Br3 Cl1 Ge1 Tl2 (space group Immm, no. 71) by DFT (PBEsol) -> formation energy -0.83 eV/atom
Cu3 Hf2 Ti2 (space group P3m1, no. 156) by HSE06 hybrid DFT -> formation energy 0.05 eV/atom
C16H22Br6F2As2Sn (space group P-1) by vdW-DF2 -> formation energy -0.32 eV/atom
ordered Sc2Cd0.5Zn0.5Cu (space group R-3m, no. 166) by DFT-LDA -> formation energy -0.27 eV/atom
Co2 Ge2 Np1 (space group I4/mmm, no. 139) by r2SCAN meta-GGA -> formation energy -0.36 eV/atom
Ag1 In2 Ni2 Pd1 (space group Amm2, no. 38) by BEEF-vdW (remark: doubtful: it includes the strain energy of another functional's geometry) -> formation energy -0.03 eV/atom
Ag1 In3 (space group Pmmn, no. 59) by DFT (PBEsol) -> formation energy 0.01 eV/atom
Au9 Cu1 Li2 (space group Cmmm, no. 65) by DFT (PBEsol) -> formation energy -0.19 eV/atom
Cu4Ag (space group I4/m) by DFT (PBEsol) -> formation energy 0.07 eV/atom
B1 In5 Sb6 (space group C222, no. 21) by r2SCAN meta-GGA -> formation energy -0.06 eV/atom
Ga1 Mn1 Rh2 (space group Fm-3m, no. 225) by MACE-MPA-0 (machine-learned potential) -> formation energy -0.56 eV/atom
HfAuGeSi (space group P4/nmm) by DFT (PBEsol) -> formation energy -0.41 eV/atom